Computed values

Task: estimate the PBEsol+DMFT result for the point defect Rh_Pt (next to 4 Cu and 8 Pt) in CuPt₆Sb [P4/mmm, no. 123] (1 in 24).
Answer: long-time d-shell moment in the paramagnet (maximum over sites) 0.226 μB and max. d-shell μ_inst 1.261 μB

Q: What does PBEsol+DMFT give for the ErFe₂Si₂ (100) surface [I4/mmm, no. 139] (3.9 Å film)?
A: The long-time d-shell moment in the paramagnet (maximum over sites) is 1.149 μB, the max. d-shell μ_inst is 2.006 μB and the quasiparticle mass enhancement is 2.650.

Q: What does PBEsol+DMFT give for the point defect V_Ni⁰ in Co₂Fe₄MnNi [I4/mmm, no. 139] (32-atom cell)?
A: The long-time d-shell moment in the paramagnet (maximum over sites) is 2.849 μB and the max. d-shell μ_inst is 3.231 μB.

Q: What does PBEsol+DMFT give for AlFe₅Mn₂ [I4/mmm, no. 139]?
A: The long-time d-shell moment in the paramagnet (maximum over sites) is 2.256 μB and the max. d-shell μ_inst is 2.562 μB.